Calculated properties

Within r2SCAN meta-GGA, zirconium nickel germanide (Zr2NiGe2) (space group C2/m) is found to have a number of 4p electrons per germanium atom in filled states of 3.1 and a Ge 4p-band center vs. E_F (occupied states) of -3.55 eV.
Within r2SCAN meta-GGA, Ga3Sr3Ge2SbO14 (space group P321) is found to have a number of 2p electrons per oxygen atom in filled states of 5.1 and a normalized first moment of the occupied O 2p projected density of states about the VBM of -1.77 eV.
Within r2SCAN+U, Fe2P2O7 (space group C2/m) is found to have a number of 3d electrons per iron atom in filled states of 6.2, a normalized first moment of the occupied Fe 3d projected density of states about the VBM of -3.31 eV, a number of 3p electrons per phosphorus atom in filled states of 0.9, a normalized first moment of the occupied P 3p projected density of states about the VBM of -6.69 eV, a number of 2p electrons per oxygen atom in filled states of 5.0 and a normalized first moment of the occupied O 2p projected density of states about the VBM of -4.59 eV.
CaMnS2O8 (space group C2/m) was studied in r2SCAN+U, where its number of 3d electrons per manganese atom in filled states equals 5.1, its normalized first moment of the occupied Mn 3d projected density of states about the VBM equals -1.99 eV, its number of 3p electrons per sulfur atom in filled states equals 1.2, its normalized first moment of the occupied S 3p projected density of states about the VBM equals -7.22 eV, its number of 2p electrons per oxygen atom in filled states equals 5.0 and its normalized first moment of the occupied O 2p projected density of states about the VBM equals -3.97 eV.
Within r2SCAN meta-GGA, Ga2Ag2GeO6 (space group C2/m) is found to have a number of 4s electrons per germanium atom in filled states of 0.6, a normalized first moment of the occupied Ge 4s projected density of states about the VBM of -8.47 eV, a number of 4p electrons per germanium atom in filled states of 0.9, a normalized first moment of the occupied Ge 4p projected density of states about the VBM of -5.42 eV, a number of 2p electrons per oxygen atom in filled states of 5.0 and a normalized first moment of the occupied O 2p projected density of states about the VBM of -3.84 eV.
La2ZrCo9 intermetallic (space group R-3m) was studied in r2SCAN meta-GGA, where its number of 3d electrons per cobalt atom in filled states equals 7.8 and its Co 3d-band center vs. E_F (occupied states) equals -2.45 eV.
Within r2SCAN meta-GGA, MnPtAu6 (space group C2/m) is found to have a number of 3d electrons per manganese atom in filled states of 5.4, a Mn 3d-band center vs. E_F (occupied states) of -3.60 eV, a number of 5d electrons per platinum atom in filled states of 9.3, a Pt 5d-band center vs. E_F (occupied states) of -2.42 eV, a number of 5d electrons per gold atom in filled states of 9.7 and an Au 5d-band center vs. E_F (occupied states) of -4.54 eV.
Within r2SCAN meta-GGA, ordered VGa0.75Al0.25 (space group Pm) is found to have a number of 3p electrons per aluminum atom in filled states of 2.3 and an Al 3p-band center vs. E_F (occupied states) of -3.84 eV.
Th3Ir2Ge4 (space group C2/m) was studied in r2SCAN meta-GGA, where its number of 4s electrons per germanium atom in filled states equals 1.3, its Ge 4s-band center vs. E_F (occupied states) equals -9.04 eV, its number of 4p electrons per germanium atom in filled states equals 2.8 and its Ge 4p-band center vs. E_F (occupied states) equals -3.19 eV.
TiTaMnCo intermetallic (space group F-43m) was studied in r2SCAN meta-GGA, where its number of 3d electrons per titanium atom in filled states equals 2.9, its Ti 3d-band center vs. E_F (occupied states) equals -2.16 eV, its number of 5d electrons per tantalum atom in filled states equals 4.1, its Ta 5d-band center vs. E_F (occupied states) equals -2.67 eV, its number of 3d electrons per manganese atom in filled states equals 6.0 and its Mn 3d-band center vs. E_F (occupied states) equals -1.60 eV.
Within r2SCAN meta-GGA, Y2Rh6C (space group Fm-3m) is found to have a number of 4d electrons per yttrium atom in filled states of 2.1, an Y 4d-band center vs. E_F (occupied states) of -2.64 eV, a number of 4d electrons per rhodium atom in filled states of 8.2, a Rh 4d-band center vs. E_F (occupied states) of -2.49 eV, a number of 2p electrons per carbon atom in filled states of 3.1 and a C 2p-band center vs. E_F (occupied states) of -5.67 eV.
barium lanthanum tantalum oxide (Ba3LaTa3O12) (space group R3m) was studied in r2SCAN meta-GGA, where its number of 5d electrons per tantalum atom in filled states equals 2.4, its normalized first moment of the occupied Ta 5d projected density of states about the VBM equals -3.26 eV, its number of 2p electrons per oxygen atom in filled states equals 5.0 and its normalized first moment of the occupied O 2p projected density of states about the VBM equals -1.88 eV.
barium rhodium zirconium oxide (Ba3Rh2ZrO9) (space group P63/mmc) was studied in r2SCAN meta-GGA, where its number of 5p electrons per barium atom in filled states equals 5.9, its Ba 5p-band center vs. E_F (occupied states) equals -11.65 eV, its number of 4d electrons per rhodium atom in filled states equals 7.0, its Rh 4d-band center vs. E_F (occupied states) equals -3.66 eV, its number of 4d electrons per zirconium atom in filled states equals 1.9 and its Zr 4d-band center vs. E_F (occupied states) equals -4.03 eV.
Within r2SCAN+U, Ba2CoAs2O8 (space group P-1) is found to have a number of 5p electrons per barium atom in filled states of 5.9, a normalized first moment of the occupied Ba 5p projected density of states about the VBM of -10.81 eV, a number of 3d electrons per cobalt atom in filled states of 7.2, a normalized first moment of the occupied Co 3d projected density of states about the VBM of -2.31 eV, a number of 4s electrons per arsenic atom in filled states of 0.5 and a normalized first moment of the occupied As 4s projected density of states about the VBM of -8.30 eV.
Within r2SCAN meta-GGA, MgRuGe2 (space group Cmcm) is found to have a number of 4d electrons per ruthenium atom in filled states of 7.6, a Ru 4d-band center vs. E_F (occupied states) of -2.95 eV, a number of 4s electrons per germanium atom in filled states of 1.5, a Ge 4s-band center vs. E_F (occupied states) of -9.21 eV, a number of 4p electrons per germanium atom in filled states of 2.9 and a Ge 4p-band center vs. E_F (occupied states) of -4.04 eV.
FePd6Au3 intermetallic (space group P21/m) was studied in r2SCAN meta-GGA, where its number of 3d electrons per iron atom in filled states equals 6.3, its Fe 3d-band center vs. E_F (occupied states) equals -4.14 eV, its number of 4d electrons per palladium atom in filled states equals 9.4, its Pd 4d-band center vs. E_F (occupied states) equals -2.52 eV, its number of 5d electrons per gold atom in filled states equals 9.7 and its Au 5d-band center vs. E_F (occupied states) equals -4.10 eV.